With revPBE, we obtain for Li₄AuInSn₂ in R3̄m (remark: doubtful: it includes the strain energy of another functional's geometry) a formation energy of -0.36 eV/atom.

With DFT (LDA), we obtain for B2NAs in P-6m2 a formation energy of 0.61 eV/atom.

With DFT-PBE, we obtain for CdPd in Pm-3m a formation energy of -0.38 eV/atom.

Calculations on HgPbSb₂Te₅ in P3m1 with DFT (LDA) yield a formation energy of -0.16 eV/atom.

Calculations on CaZn₂Ge₂ in P4/nmm with DFT-PBE yield a formation energy of -0.32 eV/atom.

Calculations on ordered CuS₀.₇₅Se₀.₂₅ in P3m1 with DFT-PBE yield a formation energy of -0.16 eV/atom.

With PET-OMat-S (machine-learned potential), we obtain for NiMo₃ in R3̄m a formation energy of 0.22 eV/atom.

With AM05, we obtain for MnFe4Ni11 in Cm (remark: doubtful: it includes the strain energy of another functional's geometry) a formation energy of -0.02 eV/atom.

Calculations on 2H-SiC in P63mc (started as wurtzite) with DFT-r2SCAN (remark: doubtful: it includes the strain energy of another functional's geometry) yield a formation energy of -0.36 eV/atom. Experiment gives SiC (cubic, beta, F-43m) a formation enthalpy of -65.3 kJ/mol (298.15 K).

With PET-OMat-S (machine-learned potential), we obtain for delta2-molybdenum mononitride a formation energy of -0.49 eV/atom. In experiments on MoN (phase not stated), the formation enthalpy is -17 kcal/mol, or -0.369 eV/atom.

With SevenNet-0 (machine-learned potential), we obtain for Ni3Sn2Sb2 in Cm a formation energy of -0.24 eV/atom.

Calculations on CdZnV₂O₇ in Ima2 with PBE+U yield a formation energy of -2.03 eV/atom.

Calculations on Cu₂AgAl in Fm3̄m with DFT-PBEsol yield a formation energy of -0.10 eV/atom.

Calculations on post-perovskite magnesium metagermanate with MACE-MPA-0 (machine-learned potential) yield a formation energy of -2.14 eV/atom. Experimentally, MgGeO3 (phase not stated) has a formation enthalpy of -1208.3 kJ/mol (298 K).

With DFT-PBEsol, we obtain for AgAs₂ in Pa3̄ (remark: doubtful: it includes the strain energy of another functional's geometry) a formation energy of 0.19 eV/atom.

Calculations on IrRuNi₆Si₈ in Pm with MACE-MPA-0 (machine-learned potential) yield a formation energy of -0.54 eV/atom.

Calculations on W₇Nb in P4̄m2 with r2SCAN+SOC (remark: doubtful: it includes the strain energy of another functional's geometry) yield a formation energy of 0.10 eV/atom.

With DFT-PBEsol, we obtain for MoRu₂Al in Fm3̄m a formation energy of -0.29 eV/atom.

Calculations on BN (boron nitride) in P6̄m2 with PET-OMAD-S (machine-learned potential) yield a formation energy of 1.10 eV/atom. Experiment gives BN (phase not stated) a formation enthalpy of -1.318 eV/atom (298 K).

With vdW-DF-C09, we obtain for MgAl₂HfO₆ in R32 (remark: doubtful: it includes the strain energy of another functional's geometry) a formation energy of -3.34 eV/atom.

Calculations on HfZr₂VO₈ in I4̄2m with DFT-PBEsol yield a formation energy of -3.26 eV/atom.

With PET-OMat-S (machine-learned potential), we obtain for ordered Sn₀.₂₅Si₀.₂₅Ge₀.₅ in Cm a formation energy of 0.06 eV/atom.

Calculations on Ga4NSb3 in Amm2 with PET-OMAD-S (machine-learned potential) yield a formation energy of 0.06 eV/atom.

With DFT-PBE, we obtain for MgCd₂SeTe₂ in Cm a formation energy of -0.71 eV/atom.

Calculations on CuSiC in F4̄3m with DFT-PBEsol yield a formation energy of 1.34 eV/atom.

With PBE+U, we obtain for GdCu₃P₃ in P6₃/mmc a formation energy of -0.37 eV/atom.

With DFT-PBE, we obtain for ordered Na₀.₅Li₀.₅MnO₂ in P2 (remark: doubtful: it includes the strain energy of another functional's geometry) a formation energy of -1.84 eV/atom.

With DFT-PBEsol, we obtain for Pb₂HfRuO₆ in Fm3̄m a formation energy of -1.77 eV/atom.

Calculations on CsAuAgCl₃ in Ama2 with PET-MAD-S 1.6 (machine-learned potential) yield a formation energy of -1.03 eV/atom.

Calculations on GaIn₂AsSb₂ in Imm2 with DFT-r2SCAN yield a formation energy of -0.26 eV/atom.

With MACE-MPA-0 (machine-learned potential), we obtain for Ca₄ZnO₅ in I4/m a formation energy of -2.73 eV/atom.

With MACE-MPA-0 (machine-learned potential), we obtain for Pb3ZnTe4 in R-3m a formation energy of -0.35 eV/atom.